Computed values

We ran HSE06 on r2SCAN geometries on an O atom (bonded to 1 Ga and 2 Zn; 3.15 Å from the defect) at an O vacancy holding one H (charge +1; as H on metal; the missing O was bonded to 2 Ga and 1 Zn; nearest metals Ga at 1.7 Å, Zn at 3.0 Å, Ga at 3.0 Å, Ga at 3.2 Å and Ga at 3.5 Å) in non-crystalline Ga-Zn oxide of metal composition Ga:Zn = 2:1 (remark: such values missed their lab check; a learned potential made the glass; includes a lasting rearrangement of the glass) and found that its nuclear quadrupole coupling constant C_Q of ¹⁷O is 5.83 MHz. We ran HSE06 on r2SCAN geometries on an O atom (bonded to 2 In and 2 Ga at 1.89 to 2.31 Å) in non-crystalline In–Ga–Zn oxide with [In]:[Ga]:[Zn] = 3:2:1 (defect-free, melt-quenched sample 6) (remark: such values missed their lab check; a learned potential made the glass) and found that its nuclear quadrupole coupling constant C_Q of ¹⁷O is 2.46 MHz. We ran DFT (r2SCAN) on an O atom (bonded to 3 In and 1 Zn at 2.02 to 2.24 Å) in non-crystalline In–Ga–Zn oxide with [In]:[Ga]:[Zn] = 2:1:3 (defect-free, melt-quenched sample 4) (remark: such values missed their lab check; a learned potential made the glass) and found that its nuclear quadrupole coupling constant C_Q of ¹⁷O is 2.18 MHz and its electric-field-gradient (EFG) asymmetry η is 0.64. We ran DFT (r2SCAN) on an O atom (bonded to 2 Ga; to 3 Ga without the defect; 1.48 Å from the defect) at interstitial H (charge -1; as a hydroxyl; nearest metals Ga at 2.4 Å, Zn at 2.5 Å, Zn at 2.5 Å, Ga at 2.6 Å and Ga at 2.7 Å) in non-crystalline Ga-Zn oxide of metal composition Ga:Zn = 5:1 (remark: such values missed their lab check; a learned potential made the glass; metals trap two of the electrons; includes a lasting rearrangement of the glass) and found that its nuclear quadrupole coupling constant C_Q of ¹⁷O is -4.67 MHz and its electric-field-gradient (EFG) asymmetry η is 0.54. We ran DFT (r2SCAN) on an O atom (bonded to 3 In and 1 Ga at 2.00 to 2.24 Å) (the lower in coupling of 2 such) in non-crystalline In-Ga oxide of metal composition In:Ga = 2:1 (defect-free, melt-quenched sample 3) (remark: such values missed their lab check; a learned potential made the glass) and found that its nuclear quadrupole coupling constant C_Q of ¹⁷O is -1.90 MHz and its electric-field-gradient (EFG) asymmetry η is 0.23. When an O atom (bonded to 3 In and 1 Ga; 3.97 Å from the defect) at interstitial H (charge +1; as a hydroxyl; nearest metals In at 2.5 Å, Ga at 2.7 Å, In at 2.7 Å, In at 2.8 Å and Ga at 2.9 Å) in amorphous In-Ga oxide (In:Ga = 1:1) is calculated with LAK on r2SCAN geometries (remark: such values missed their lab check; a learned potential made the glass), the nuclear quadrupole coupling constant C_Q of ¹⁷O is -2.45 MHz. We ran HSE06 on r2SCAN geometries on an O atom (bonded to 2 Ga and 1 Zn at 1.81 to 2.07 Å) in amorphous In-Ga-Zn oxide (In:Ga:Zn = 1:4:1) (defect-free, quenched sample 5) (remark: such values missed their lab check; a learned potential made the glass) and found that its nuclear quadrupole coupling constant C_Q of ¹⁷O is -4.92 MHz. When an O atom (bonded to 1 In and 3 Zn; 2.56 Å from the defect) at an O vacancy (charge +2; the missing O was bonded to 1 Ga and 3 Zn; nearest metals Zn at 2.3 Å, Zn at 2.5 Å, Zn at 2.6 Å, Ga at 2.8 Å and Zn at 3.2 Å) in non-crystalline In–Ga–Zn oxide with [In]:[Ga]:[Zn] = 1:3:6 is calculated with HSE06 on r2SCAN geometries (remark: such values missed their lab check; a learned potential made the glass; includes a lasting rearrangement of the glass), the nuclear quadrupole coupling constant C_Q of ¹⁷O is -1.69 MHz. When an O atom (bonded to 3 Ga; 3.53 Å from the defect) at an O vacancy (charge +2; the missing O was bonded to 3 Ga; nearest metals Ga at 1.8 Å, Ga at 2.3 Å, Ga at 2.4 Å, Ga at 2.5 Å and In at 3.5 Å) in non-crystalline In-Ga oxide of metal composition In:Ga = 1:5 is calculated with LAK on r2SCAN geometries (remark: such values missed their lab check; a learned potential made the glass), the nuclear quadrupole coupling constant C_Q of ¹⁷O is 4.91 MHz.